DFT results

Within rev-vdW-DF2, Co(CO)4 on Al/Co-terminated CoAl(110) with 4.4 preadsorbed CO per nm² (surface cell area 0.91 nm²) (remark: an adsorbed state may be short-lived; it may split as it lands) is found to have a minimum Co-Co bond length between adsorbate and surface of 2.51 Å, a smallest bond length between Co of the adsorbate and Al of the surface of 2.73 Å, a smallest bond length between C of the adsorbate and Co of the surface of 1.79 Å, a smallest bond length between C of the adsorbate and Al of the surface of 2.32 Å, a smallest bond length between O of the adsorbate and Al of the surface of 2.03 Å and a longest Co-C bond length in the adsorbate of 2.10 Å.
Within rev-vdW-DF2, the Co(CH3N(CH3)CH2CHN(CH3)CH3)Cl2/Co(0001) adsorption system (remark: some starts fell apart, so it may be short-lived) is found to have a minimum Co-Co bond length between adsorbate and surface of 2.19 Å, a smallest bond length between C of the adsorbate and Co of the surface of 2.05 Å, a smallest bond length between N of the adsorbate and Co of the surface of 2.17 Å, a smallest bond length between Cl of the adsorbate and Co of the surface of 2.35 Å, a Co-N bond length of the adsorbed species of 2.12 Å and a longest C-N bond length in the adsorbate of 1.54 Å.